Calculated properties

Q: What does rev-vdW-DF2 give for CHC(C)C(CH3)CO adsorbed on Ru(10-15)?
A: The shortest bond from adsorbate C to surface Ru is 1.98 Å, the shortest bond from adsorbate O to surface Ru is 2.10 Å, the longest C-C bond length within the adsorbate is 1.50 Å and the C-O bond length within the adsorbate is 1.29 Å.